DFT results

Crystal & Space group & Functional & Result \\
\hline
Ba2SnBi2 intermetallic & No. 71 & r²SCAN+rVV10 & magnetic moment 0.00 μ_B/atom \\
PbBi2OS3 & P4/nmm & r²SCAN+rVV10 & conduction-band effective mass 0.30 m_0 \\
MgTi2Rh2Sn2 intermetallic & No. 122 & DFT (r2SCAN) & ρ 7.60 g/cm^3; E_compound − E_competing phases -19 meV atom⁻¹; crystal binding energy relative to isolated atoms 4.72 eV per atom \\
Ba3Hg2Sb4 & C2/m & r²SCAN+rVV10 & cell volume per atom 34.5 Å^3/atom \\
niobium molybdenum beryllium boride NbMoBeB2 & No. 63 & DFT (r2SCAN) & magnetic moment 0.00 μ_B/atom \\
FNSr & No. 12 & r²SCAN+rVV10 & magnetic moment 0.00 μ_B/atom \\
caesium peroxide & No. 71 & DD-r²SCANH with spin-orbit coupling & difference between the lowest direct and fundamental band gaps (E_dir − E_g) in DD-r2SCANH 0.06 eV \\
YPt2Ga2 intermetallic & No. 139 & DFT (r2SCAN) & ρ 11.06 g/cm^3; E_compound − E_competing phases 55 meV atom⁻¹; crystal binding energy relative to isolated atoms 5.23 eV per atom; electronic DOS g(E_F) 0.50 per eV per atom \\